Simulation summary

[r²SCAN+DMFT at 600 K] Ni5GeO4(BO3)2 (No. 26): share of one kind of magnetic ion in the states at the poorer edge of the gap by DMFT = 0.00 %
[r²SCAN+DMFT at 600 K] HfTi2O6 (No. 12): share of one kind of magnetic ion in the states at the poorer edge of the gap by DMFT = 0.00 %
[r²SCAN+DMFT at 600 K] MgV4O10 (No. 2): share of one kind of magnetic ion in the states at the poorer edge of the gap by DMFT = 64 %
[r²SCAN+DMFT at 600 K] Sc3VO6 (No. 148): share of one kind of magnetic ion in the states at the poorer edge of the gap by DMFT = 84 %
[r²SCAN+DMFT at 600 K] Mn3N (P6322): share of one kind of magnetic ion in the states at the poorer edge of the gap by DMFT = 0.00 %, mean lasting moment of the Mn atoms by DMFT = 2.97 μB
[r²SCAN+DMFT at 600 K] sarcopside-type Ni3(PO4)2: share of one kind of magnetic ion in the states at the poorer edge of the gap by DMFT = 52 %
[PBEsol+DMFT at 600 K] Co2As2O5 (No. 2): share of one kind of magnetic ion in the states at the poorer edge of the gap by DMFT = 8 %
[r²SCAN+DMFT at 600 K] NaDyTi2O6 (No. 31) (remark: 4f levels left out): share of one kind of magnetic ion in the states at the poorer edge of the gap by DMFT = 0.00 %
[r²SCAN+DMFT at 600 K] O3-Na3Ni2SbO6: share of one kind of magnetic ion in the states at the poorer edge of the gap by DMFT = 0.00 %
[PBEsol+DMFT at 600 K] pyrochlore Y2V2O7: share of one kind of magnetic ion in the states at the poorer edge of the gap by DMFT = 84 %
[PBEsol+DMFT at 600 K] Fe3O4 (No. 63): share of one kind of magnetic ion in the states at the poorer edge of the gap by DMFT = 29 %